Ni7Pt in Fm-3m, #225
functional: r2SCAN meta-GGA
K_0: 206 GPa

SrCa2(OH)F5 in R-3m
functional: r2SCAN meta-GGA
average volume per atom: 13.6 Å³ per atom

SmPt4B in P6/mmm
functional: r2SCAN meta-GGA
K_0: 201 GPa

epsilon-Fe2N-type W2C
functional: r2SCAN meta-GGA
density: 16.85 g/cm3
formation energy with respect to competing phases: 127 meV per atom
cohesive energy E_c: 7.84 eV atom⁻¹
density of states at the Fermi energy: 0.54 per eV per atom
measured: W2C (hexagonal): cohesive energy 8.44 eV per atom (atomization energy from thermochemical data at 298 K); W2C (phase not stated): density 17.15 g/cm³ (given as specific gravity)

Fe3Ni3In2N2 in R-3m
functional: r2SCAN meta-GGA
density: 8.54 g/cm3
formation energy with respect to competing phases: 87 meV per atom
cohesive energy E_c: 4.32 eV atom⁻¹
density of states at the Fermi energy: 0.22 per eV per atom

Ba4CuNiTi2O12 in Cm, #8, compare: mixture
functional: GGA-PBEsol
PBEsol band gap: 0.37 eV

LaTh2ON3 in R-3m, #166
functional: HSE06 hybrid DFT
theoretical direct gap E_g^dir: 2.88 eV
theoretical E_g (with SOC): 2.15 eV

LBO (LiB3O5)
functional: r2SCAN meta-GGA
shear modulus G: 49 GPa
elastic modulus (E): 125 GPa

(21-2) Tl3PmCl6 surface in P21/c, #14
functional: r2SCAN+rVV10
remark: perhaps lowered by a distortion
surface formation energy: 0.26 J/m2

K6MnSe4 in P63mc, #186
functional: HSE06 hybrid DFT
theoretical E_g: 2.53 eV

YCuO2 in P21/m, #11, no spin
functional: r2SCAN+U
density: 4.83 g/cm3

ullmannite-type BiIrSe
functional: r2SCAN meta-GGA
r2SCAN high-frequency relative permittivity: 20.94